Simulation summary

crystal	space group	method	remark	result
Mn2CoSi3	P3	DFT-r2SCAN	-	largest atomic moment 2.41 μB; magnetisation 0.69 T; size of the spin polarisation at Fermi level 67 %; lead of parallel spins over the best other order 10 meV per magnetic atom
MgFeMoO4	Imm2, orthorhombic	DFT-HSE06	-	largest atomic moment 3.79 μB; magnetisation 0.00 T
CaLa3Mg5	P4/nmm, tetragonal	DFT-r2SCAN	the magnetic order is undecided	largest atomic moment 0.16 μB; magnetisation 0.01 T; size of the spin polarisation at Fermi level 1 %; lead of parallel spins over the best other order -1 meV per magnetic atom
VCrGe2	Cm, monoclinic	DFT-r2SCAN	-	largest atomic moment 2.66 μB; magnetisation 0.00 T; size of the spin polarisation at Fermi level 0.00 %
CuCo3O4	I-42m, tetragonal	r2SCAN+U	-	largest atomic moment 2.46 μB; magnetisation 0.00 T; lead of parallel spins over the best other order -32 meV per magnetic atom
MnAl4C4	P63/mmc, hexagonal	DFT-r2SCAN	-	largest atomic moment 2.16 μB; magnetisation 0.00 T; size of the spin polarisation at Fermi level 0.00 %; lead of parallel spins over the best other order -84 meV per magnetic atom
MoMn2C	Pnma, orthorhombic	DFT-r2SCAN	-	largest atomic moment 2.27 μB; magnetisation 0.00 T; size of the spin polarisation at Fermi level 0.00 %; lead of parallel spins over the best other order -84 meV per magnetic atom
SrCr3Ga5	P-3m1, trigonal	DFT-r2SCAN	-	largest atomic moment 3.49 μB; magnetisation 0.00 T; size of the spin polarisation at Fermi level 0.00 %; lead of parallel spins over the best other order -256 meV per magnetic atom
Sc5C2	P-3m1, trigonal	DFT-r2SCAN	the magnetic order is undecided	largest atomic moment 0.44 μB; magnetisation 0.08 T; size of the spin polarisation at Fermi level 31 %; lead of parallel spins over the best other order 0.0 meV per magnetic atom
α-nickel(II) pyrophosphate	-	r2SCAN+U	the magnetic order is undecided	largest atomic moment 1.74 μB; magnetisation 0.10 T; lead of parallel spins over the best other order -1 meV per magnetic atom
VPt2Sb3	P-6m2, hexagonal	r2SCAN+rVV10	-	largest atomic moment 2.29 μB; magnetisation 0.00 T; size of the spin polarisation at Fermi level 0.00 %; lead of parallel spins over the best other order -121 meV per magnetic atom
SrTcAs2	Imm2	DFT-r2SCAN	the magnetic order is undecided	largest atomic moment 0.75 μB; magnetisation 0.10 T; size of the spin polarisation at Fermi level 12 %; lead of parallel spins over the best other order 0.0 meV per magnetic atom